Sc6YInO12 (R-3); DFT-r2SCAN; effective mass of electrons 2.21 mₑ
K2PdS2 (Cmc21); r2SCAN+D3(BJ)-ATM; effective mass of electrons 0.80 mₑ
MgGeS2 (R-3m); DFT-PBEsol (remark: doubtful); effective mass of electrons 0.29 mₑ
LiMg2NS (P4/mmm); DFT-PBEsol; effective mass of electrons 0.20 mₑ
KTaN2 (I-42d); DFT-r2SCAN (remark: doubtful); effective mass of electrons 0.63 mₑ
K3InBr4 (I4/mmm); DFT-PBEsol; effective mass of electrons 0.39 mₑ
Ag2AlBSe4 (I-4); DFT-PBEsol; effective mass of electrons 0.13 mₑ
Al5PAs2Sb2 (Imm2); DFT-r2SCAN; effective mass of electrons 0.35 mₑ